According to r2SCAN, Ta at the [1-10] Σ19 (116) symmetric tilt grain boundary in bcc Mo (replacing Mo at the most open boundary site, coverage of one solute atom per 0.61 nm²) (remark: this method missed its lab check) has a segregation energy relative to a substitutional site in bulk Mo (negative = favorable segregation) of -0.21 eV.